Simulation summary

1. hydroxyl-terminated monoclinic ZrO2(001) with 7.5 bridging OH/nm², loaded with 5.6 HF/nm², 1.07 nm² surface cell: r²SCAN+rVV10 (remark: a lower structure may exist; a rebuilt layer, which a real surface needn't reach) mean net atomic charge (Bader) before modification, surface O that gains 1 added H neighbours -1.27 e, average Bader charge on surface O atoms with 1 added H, after surface modification -1.28 e, average initial length of the O–Zr back bonds left unbroken by the modification, for surface O atoms that bond to 1 added H 2.032 Å, dbb(O–Zr), mean over intact back bonds, after modification, surface O bonded to 1 added H 2.194 Å
2. pristine monoclinic WO3(001) slab after swapping 3.7 O atoms per nm² for 2 Br atoms each, 1.08 nm² surface cell: r²SCAN+rVV10 mean net atomic charge (Bader) before modification, surface W that gains 1 added Br neighbours 3.12 e, average Bader charge on surface W atoms with 1 added Br, after surface modification 3.01 e, average initial length of the W–O back bonds left unbroken by the modification, for surface W atoms that bond to 1 added Br 1.929 Å, dbb(W–O), mean over intact back bonds, after modification, surface W bonded to 1 added Br 1.906 Å
3. initially bare α-Al2O3(1-102), after replacing 6.6 O per nm² by S, 1.22 nm² surface cell: r²SCAN+rVV10 (remark: a rebuilt layer, which a real surface needn't reach) mean net atomic charge (Bader) before modification, surface Al that gains 1 added S neighbours 2.58 e, average Bader charge on surface Al atoms with 1 added S, after surface modification 2.54 e, average initial length of the Al–O back bonds left unbroken by the modification, for surface Al atoms that bond to 1 added S 1.895 Å, dbb(Al–O), mean over intact back bonds, after modification, surface Al bonded to 1 added S 1.889 Å
4. initially bare hexagonal La2O3(0001), after replacing 3.3 O per nm² by 2 F each, 1.20 nm² cell: r²SCAN+rVV10 (remark: a rebuilt layer, which a real surface needn't reach) mean net atomic charge (Bader) before modification, surface La that gains 3 added F neighbours 2.09 e, average Bader charge on surface La atoms with 3 added F, after surface modification 2.17 e, average initial length of the La–O back bonds left unbroken by the modification, for surface La atoms that bond to 3 added F 2.604 Å, dbb(La–O), mean over intact back bonds, after modification, surface La bonded to 3 added F 2.364 Å